{"formula": "monoclinic (P21/c) HfO2 with Gd on 6.25% of the cation sites and compensating vacancies on 1.56% of the O sites", "case": "clamped to the polar phase's (001) plane at +2% biaxial strain, in its own lowest orientation, one quasi-random Hf30Gd2O63 cell", "xc": "r2SCAN+rVV10", "mean Gd bond length [angstrom]": 2.291}